First-principles data

ZrTiTe$_3$ (P-31c), (10-10) surface plane; r2SCAN+rVV10; surface energy: 0.8 J/m2
double perovskite Ba$_2$MgTeO$_6$, (111) surface plane; r2SCAN+rVV10; surface energy: 1.4 J/m2
NaGeTe$_2$ (P-1), (10-1) surface plane; r2SCAN+rVV10; surface energy: 0.4 J/m2
In8Rh(PF6)7F6 (P1), (1-10) surface; r2SCAN meta-GGA (remark: perhaps lowered by a distortion); surface energy: 0.1 J/m2
Cd$_2$SnGeP$_4$ (I-4), (211) surface plane; r2SCAN meta-GGA; surface energy: 0.8 J/m2
LiCaSb (Pnma), (102) surface plane; r2SCAN+rVV10; surface energy: 0.8 J/m2
HfZrZn$_2$ (Fm-3m), (110) surface plane; r2SCAN meta-GGA; surface energy: 1.9 J/m2
Fe$_8$Co$_2$Ga (C2/m), (110) surface plane; r2SCAN meta-GGA; surface energy: 2.5 J/m2
Au$_2$Sb$_3$ (R-3m), (10-11) surface plane; r2SCAN+D4; surface energy: 0.5 J/m2
Bi$_6$MoO$_{12}$ (R-3), (21-31) surface plane; r2SCAN meta-GGA (remark: perhaps lowered by a distortion); surface energy: 0.4 J/m2
GaHf6N3 (P21/m), (30-1) surface; r2SCAN meta-GGA; surface energy: 1.8 J/m2
TlNdTe$_2$ (R-3m), (0001) surface plane; r2SCAN+rVV10; surface energy: 0.3 J/m2
Si$_2$H$_2$S$_3$ (P-42$_1$c), (212) surface plane; r2SCAN+rVV10; surface energy: 0.2 J/m2
Zr$_3$Si (P4$_2$/n), (210) surface plane; r2SCAN+rVV10; surface energy: 2.2 J/m2
Ti$_4$TaIr (P4/mmm), (100) surface plane; r2SCAN meta-GGA; surface energy: 2.3 J/m2
Ca$_2$Cu (Pnma), (001) surface plane; r2SCAN+rVV10; surface energy: 0.5 J/m2
Ti$_7$Ta$_8$WC$_{16}$ (P-1), (103) surface plane; r2SCAN meta-GGA; surface energy: 1.7 J/m2
CaSiP$_2$ (P4$_1$2$_1$2), (100) surface plane; r2SCAN meta-GGA; surface energy: 0.9 J/m2
Y2Co2O7 (Fd-3m), (111) surface; r2SCAN meta-GGA (remark: may be polar); surface energy: 1.2 J/m2
ZrMnIr (Imma), (121) surface plane; r2SCAN meta-GGA; surface energy: 2.2 J/m2
AgP3Se6 (C2), (011) surface; r2SCAN+D4; surface energy: 0.2 J/m2
galaxite (manganese aluminate), (100) surface plane; r2SCAN+U; surface energy: 1.5 J/m2
KGaGe (P6$_3$/mmc), (10-13) surface plane; r2SCAN meta-GGA; surface energy: 0.7 J/m2
Mg$_5$Ti$_{13}$O$_{30}$ (Pm), (102) surface plane; r2SCAN meta-GGA; surface energy: 0.9 J/m2
beta1-Mg$_3$In, (10-14) surface plane; r2SCAN+rVV10; surface energy: 0.8 J/m2
Mn$_{13}$Fe$_3$ (Amm2), (031) surface plane; r2SCAN meta-GGA; surface energy: 2.0 J/m2
YAgO$_2$ (P6$_3$/mmc), (20-21) surface plane; r2SCAN meta-GGA (remark: may be polar); surface energy: 1.0 J/m2
Pr$_2$MgIr$_2$ (Immm), (011) surface plane; r2SCAN meta-GGA; surface energy: 1.1 J/m2
Ba$_8$LaRh$_7$F$_{40}$ (P-1), (010) surface plane; r2SCAN meta-GGA (remark: perhaps lowered by a distortion); surface energy: 0.5 J/m2
antimony triazide (P-1), (011) surface plane; r2SCAN+rVV10; surface energy: 0.3 J/m2
GeSiSe$_4$ (I-4), (101) surface plane; r2SCAN meta-GGA; surface energy: 0.5 J/m2
Sc$_3$Sb$_2$S (P-3m1), (10-13) surface plane; r2SCAN meta-GGA; surface energy: 0.7 J/m2